crystal; symmetry; system; functional; remark; result
ordered Sc0.5In0.5N; Cm; -; DFT-PBE; doubtful; directional harmonic mean hole mass ⟨1/m_h*⟩⁻¹ 1.918 m_0
Mg2ScNbO6; P4/mmm; -; DFT (r2SCAN); doubtful; directional harmonic mean hole mass ⟨1/m_h*⟩⁻¹ 1.700 m_0
ordered Na0.5Li0.5S; P6_3/mmc; biaxially strained by +3% in the (0001) plane, cell otherwise fixed; WC; -; "directional harmonic mean hole mass ⟨1/m_h*⟩⁻¹ 0.772 m_0; energy relative to the unstrained structure 8.129 meV atom⁻¹; mean in-plane stress σ_∥ (positive = tensile) 2.093 GPa"
stannic oxide; -; ultrathin sheet, +1% in-plane uniaxial strain perpendicular to the shortest lattice vector; vdW-DF2; doubtful; directional harmonic mean hole mass ⟨1/m_h*⟩⁻¹ 4.195 m_0
Al4B3P7; Cm; +0.5% biaxial strain in the (001) plane; PBE+D3; doubtful; directional harmonic mean hole mass ⟨1/m_h*⟩⁻¹ 0.348 m_0
Ba3ZrHf2O9; P-3m1; -; DFT-PBEsol; doubtful; directional harmonic mean hole mass ⟨1/m_h*⟩⁻¹ 1.209 m_0
Cu4TiS4; I-42m; -; optB88-vdW; -; directional harmonic mean hole mass ⟨1/m_h*⟩⁻¹ 1.452 m_0
ordered MoS0.25Se1.75; P3m1; ε_biax = +0.5% in the (0001) plane; PBE+D3(BJ); -; "directional harmonic mean hole mass ⟨1/m_h*⟩⁻¹ 1.024 m_0; energy relative to the unstrained structure 0.557 meV atom⁻¹; mean in-plane stress σ_∥ (positive = tensile) 1.107 GPa"
ordered Ge0.25Si0.75O2; C2/m; ε_biax = +0.5% in the (001) plane; DFT-PBE; -; directional harmonic mean hole mass ⟨1/m_h*⟩⁻¹ 1.313 m_0
ordered CdS0.4Se0.4Te0.2; I-4m2; -; DFT-PBE; doubtful; directional harmonic mean hole mass ⟨1/m_h*⟩⁻¹ 0.179 m_0
magnesium metastannate; C2/m; -; DFT-PBEsol; doubtful; directional harmonic mean hole mass ⟨1/m_h*⟩⁻¹ 2.453 m_0
monoclinic ZrO2; P21/c; -; WC; doubtful; directional harmonic mean hole mass ⟨1/m_h*⟩⁻¹ 2.696 m_0
ordered Cd0.5Zn0.5Ga2O4; F-43m; -2.4% [110] uniaxial strain; DFT-PBE; doubtful; directional harmonic mean hole mass ⟨1/m_h*⟩⁻¹ 1.905 m_0
ordered Ga0.5Al0.5BN2; Cm; -; PBE+D3; -; directional harmonic mean hole mass ⟨1/m_h*⟩⁻¹ 0.686 m_0
ordered Sn0.5Ge0.25Si0.25O2; Cmm2; -; DFT-PBEsol; -; "directional harmonic mean hole mass ⟨1/m_h*⟩⁻¹ 1.472 m_0; isotropic shear modulus μ (Hill approximation) 116.6 GPa; Hill-averaged Young's modulus 296.8 GPa; ν_H 0.273; aggregate compressional wave velocity V_P 7.722 km s⁻¹"
GaAlP2; P3m1; -1.5% uniaxial strain along [11-20]; optB88-vdW; -; directional harmonic mean hole mass ⟨1/m_h*⟩⁻¹ 0.304 m_0
Pb3ZrTi2O9; Pmm2; -; DFT-PBEsol; doubtful; directional harmonic mean hole mass ⟨1/m_h*⟩⁻¹ 0.506 m_0
Hg6Si2O7; C2/m; +1% [010] uniaxial strain; DFT-PBEsol; -; directional harmonic mean hole mass ⟨1/m_h*⟩⁻¹ 0.726 m_0
LaScNb2O8; C2; on the lattice of LaYNb2O8; DFT-PBEsol; doubtful; directional harmonic mean hole mass ⟨1/m_h*⟩⁻¹ 1.694 m_0
HgBiO2; C2/m; -; PBE+D3(BJ); doubtful; directional harmonic mean hole mass ⟨1/m_h*⟩⁻¹ 2.345 m_0
lutetium tantalate; P-4m2; -; RPBE; -; directional harmonic mean hole mass ⟨1/m_h*⟩⁻¹ 1.587 m_0
ordered Mg0.75Cd0.25S; P-43m; biaxially strained by -4.5% in the (111) plane, cell otherwise fixed; GLLB-SC; -; directional harmonic mean hole mass ⟨1/m_h*⟩⁻¹ 0.695 m_0
YOCl; Cmme; on the lattice of NdOCl; r2SCAN+rVV10; doubtful; directional harmonic mean hole mass ⟨1/m_h*⟩⁻¹ 1.003 m_0
KInBrI; R3m; under 1.5 GPa pressure; DFT-PBE; -; directional harmonic mean hole mass ⟨1/m_h*⟩⁻¹ 0.982 m_0